Computed values

optB88-vdW//rev-vdW-DF2 predicts that the reaction Ta(CH3)2Cl2* → Ta(CH3)2Cl* + Cl* on Si-terminated TaSi2(10-12) (remark: this method puts whole depositions too far uphill; the surface itself rearranges) has a reaction energy (each species adsorbed separately) of -0.61 eV.

RPBE//rev-vdW-DF2 predicts that PF2(ads) → PF(ads) + F(ads) on RhAl(110) with mixed Al/Rh termination (remark: not checked against measurements) has a reaction energy (each species adsorbed separately) of 0.16 eV.

ωB97M-V//r2SCAN+rVV10 predicts that the reaction O-H* + SiH4 → O-SiH3* + H2 on model SiOCH: methylated a-SiO2, 2.8 Si-CH3 nm⁻², 1.4 OH nm⁻² (1.45 nm² periodic slab model) (remark: not checked against measurements; one patch of a glass that a learned potential made; the slab may have a lower form) has a reaction energy (from the separated reactants to the adsorbed products) of -1.02 eV, a reaction energy (from the separated reactants to the separated products) of -0.97 eV and a desorption energy of the gaseous product of 0.05 eV.

r2SCAN+rVV10//rev-vdW-DF2 predicts that the reaction CH3CHC* → CH2CHC* + H* on Al-terminated θ-CuAl2(001) (remark: not checked against measurements) has a reaction energy (each species adsorbed separately) of 0.33 eV.

optB88-vdW//r2SCAN+rVV10 gives the reaction [C2H5O]* + MoO2Cl2 → Cl* + [C2H5O]MoO2Cl at a full inhibitor layer of ethanol (bound by EtOH + OH* → C2H5O* + H2O; 4.1 per nm²) on a-TiO2 with a surface OH coverage of 4.1 per nm² (1.46 nm² periodic slab model) (remark: not checked against measurements; in the adsorbed product the ligand only bridges to the surface; one patch of a glass that a learned potential made) a reaction energy (from the separated reactants to the adsorbed products) of -0.99 eV.

optB88-vdW//rev-vdW-DF2 predicts that the dissociation of adsorbed CH2CHCH2 into adsorbed CH2CHCH and H on Ru(0001) (remark: not checked against measurements) has a reaction energy (each species adsorbed separately) of -0.25 eV.

rev-vdW-DF2 gives the dissociation of adsorbed CH2CH(CH)O into adsorbed CHCH(CH)O and H on Ir(211) (remark: not checked against measurements) a reaction energy (each species adsorbed separately) of -0.41 eV.

r2SCAN+rVV10//rev-vdW-DF2 predicts that the reaction Cu(Me-amd)* → Cu(CH3NC(CH3)NCH2)* + H* on Cu(111) (Me-amd: N,N'-dimethylacetamidinate) (remark: this method puts whole depositions too far uphill) has a reaction energy (each species adsorbed separately) of 0.45 eV.

RPBE//r2SCAN+rVV10 predicts that the etch step *PtO + *O → PtO2(g) (the Pt is an adatom, and takes O from the terrace) on Pt(111) with a terrace O density of 3.7 per nm² (in-plane supercell area: 1.07 nm2) (remark: not checked against measurements; its electronic state is in doubt) has a reaction energy (to the separated products) of 0.08 eV.

rev-vdW-DF2//r2SCAN+rVV10 gives the reaction CBr4(g) → CBr3* + Br* (dissociative adsorption) at the two atoms of one dimer (bare As and bare As) on bare GaAs(001)-c(4×4) (β structure) (the block's central dimer, A_cell = 1.28 nm²) (remark: not checked against measurements) a reaction energy (from the separated reactants to the product) of -0.45 eV.

r2SCAN+rVV10 gives the reaction Si-OH + NH3 → Si-NH2 + H2O of one molecule with one Si-OH bond in a-SiO2 with OH:Si = 1:6 (Si36O75H6 cell) (one representative site: d(Si–O) = 1.61 Å, ∠Si–O–H = 123°, attacked Si neighbors 4 O, leaving O neighbors 1 H + 1 Si) (remark: this method missed its lab check on reaction energies; the glass is a bond-switching model) a reaction energy (from the free gas and the empty glass, with the by-product removed to the gas, negative if favourable) of 0.48 eV.

r2SCAN+rVV10 predicts that the reaction [C2H3O2]* + Hf(MeCp)2Me2 → Me* + [C2H3O2]Hf(MeCp)2Me* (Hf(MeCp)2Me2 = dimethylbis(methylcyclopentadienyl)hafnium) at a full inhibitor layer of acetic acid (bound by AcOH + OH* → C2H3O2* + H2O; 6.7 per nm²) on a-HfO2 with a surface OH coverage of 6.7 per nm² (1.19 nm² periodic slab model) (remark: not checked against measurements; one patch of a glass that a learned potential made; other bonds change too) has a reaction energy (from the separated reactants to the adsorbed products) of 0.89 eV.

optB88-vdW//rev-vdW-DF2 gives the reaction AlH(CH3)2Cl* → AlH(CH3)Cl* + CH3* on Al/Sc-terminated Al3Sc(111) (remark: this method puts whole depositions too far uphill) a reaction energy (each species adsorbed separately) of 0.10 eV.

r2SCAN+rVV10 predicts that the reaction Si-H + H2O → Si-OH + H2 of one molecule with one Si-H bond in hydrogenated amorphous silicon carbide (SiC:H) with 42% H (modelled as Si40C44H60) (at one 1.49 Å bond picked for a low transition state, with the attacked Si bonded to H at 1.49, C at 1.86, C at 1.90 and C at 1.92 Å, and the leaving H to 1 Si) (remark: this method missed its lab check on reaction energies; the glass is a bond-switching model) has a reaction energy (from the free gas and the empty glass, with the by-product removed to the gas, negative if favourable) of -1.02 eV.

RPBE//rev-vdW-DF2 gives the reaction (EtCp)* → cyclo[C(CHCH3)CHCHCHCH]* + H* on Si-terminated CoSi2(111) (remark: not checked against measurements) a reaction energy (each species adsorbed separately) of 0.11 eV.

rev-vdW-DF2//r2SCAN+rVV10 predicts that the reaction [C5H13O2Si]* + Ru(tmm)(CO)3 → [C5H13O2Si]Ru(tmm)(CO)2* + CO (Ru(tmm)(CO)3 = tricarbonyl(trimethylenemethane)ruthenium) at a full inhibitor layer of trimethoxy(propyl)silane (bound by Si(nPr)(OMe)3 → SiC5H13O2* + CH2O* + ½ H2; 2.0 per nm²) on pristine W(110) (1.48 nm² periodic slab model) (remark: not checked against measurements; the separated products may be too high) has a reaction energy (from the separated reactants to the separated products) of 1.65 eV.

optB88-vdW//rev-vdW-DF2 predicts that the dissociation of adsorbed SiF2 into adsorbed SiF and F on Mo(321) (remark: not checked against measurements) has a reaction energy (each species adsorbed separately) of -0.84 eV.

optB88-vdW//rev-vdW-DF2 predicts that the reaction Ti(CH3)(Cp)* → Ti(CH3)* + (Cp)* on Si-terminated TiSi(210) (axes b < c < a) (remark: this method puts whole depositions too far uphill) has a reaction energy (each species adsorbed separately) of 1.44 eV.

optB88-vdW//r2SCAN+rVV10 predicts that the reaction Mo(MeCp)(CO)2(NO) → Mo(CO)2(NO)* + MeCp* (Mo(MeCp)(CO)2(NO) = dicarbonyl(methylcyclopentadienyl)(nitrosyl)molybdenum) on Cu2O(100) with a bridging OH density of 5.6 nm⁻², as a model of the native oxide on Cu (1.43 nm² periodic slab model) (remark: not checked against measurements) has a reaction energy (from the separated reactants to the adsorbed products, with the surface annealed) of 0.67 eV.

r2SCAN+rVV10 predicts that the ligand transfer F* + SiCl4 → Cl* + SiFCl3, which hands Cl to a top Ga atom (originally bonded to 3 F and 2 O; already with 2 Cl in place of as many F) on surface-fluorinated β-Ga2O3(010), 11.6 F nm⁻² (in-plane supercell area: 1.37 nm2) (remark: not checked against measurements; other bonds change too; the surface is metastable, as it has a lower form) has a reaction energy (from the separated reactants to the separated products) of -0.36 eV, a reaction energy (from the separated reactants to the adsorbed products, before desorption) of -0.76 eV and a desorption energy of the gaseous product of 0.40 eV.

RPBE//r2SCAN+rVV10 gives the reaction SiH2(g) → SiH2* (addition to dangling bonds; the Si atom bridges the two sites) at an atom of a step's edge and the lower terrace's nearest (bare C and bare Si) on H-covered 4H-SiC(0001) with bilayer steps, apart from the reacting sites (2.62 nm² simulation cell) (remark: not checked against measurements; a structure isn't fully relaxed) a reaction energy (from the separated reactants to the product) of -4.54 eV.

HSE06-D3(BJ)//r2SCAN+rVV10 gives the etch step *OH + *OH → *O + H2O(g) (H2O forming from OH and a neighbouring OH; once the site has reacted with 2 HBr) on bare α-Al2O3(0001) (1.37 nm² cell) (remark: not checked against measurements; the initial surface may have a lower form) a reaction energy (to the separated products) of 2.82 eV.

RPBE//rev-vdW-DF2 gives the reaction Al(CH3CH(CH2)CH3)* → Al* + CH3CH(CH2)CH3* on Al-terminated γ-TiAl(110) (remark: this method puts whole depositions too far uphill) a reaction energy (each species adsorbed separately) of 1.12 eV.

r2SCAN+rVV10//rev-vdW-DF2 predicts that the reaction SiCl* → Cl* + Si* on Mo/Si-terminated tetragonal MoSi2(110) (remark: not checked against measurements) has a reaction energy (each species adsorbed separately) of -0.35 eV.